Calculated properties

AlGa2B5N8 in Pm, no. 6, point defect V_{N}^× (site 5 of 8), pure-element reservoirs, 32-atom supercell by DFT (PBEsol) → E_f 6.20 eV
Nb7TaAs3P5 in C2, no. 5, point defect V_{Nb}^× (site 1 of 4), pure-element reservoirs, 32-atom supercell by PET-OMAD-S+D3(BJ) (machine-learned potential) → E_f 3.90 eV
Sc4SiSe3 in I4/mmm, no. 139, point defect V_{Se}^× (site 2 of 2), pure-element reservoirs, 32-atom supercell by r2SCAN meta-GGA → E_f 4.40 eV
Cd8Se7Te in Pm, neutral Se interstitial, 32-atom cell, from the pure elements by PET-MAD-S 1.6 (machine-learned potential) → E_f 1.35 eV
Ni3La2MgSb4 in P-4m2, no. 115, point defect V_{La}^×, pure-element reservoirs, 30-atom supercell by MS-B86bl (remark: doubtful: it includes the strain energy of another functional's geometry) → E_f 3.42 eV
CuLa6Se5 in C2/m, no. 12, point defect V_{Se}^× (site 1 of 3), pure-element reservoirs, 36-atom supercell by r2SCAN meta-GGA → E_f 5.12 eV
Sn5Ge2Si5 in P1, no. 1, point defect V_{Si}^× (next to 2 Ge, 1 Si and 1 Sn), pure-element reservoirs, 24-atom supercell by AM05 (remark: doubtful: it includes the strain energy of another functional's geometry) → E_f 1.05 eV
Sr2Rh4CuSb3 in P-4m2, neutral H interstitial, 30-atom cell, from the pure elements by r2SCAN meta-GGA → E_f -0.19 eV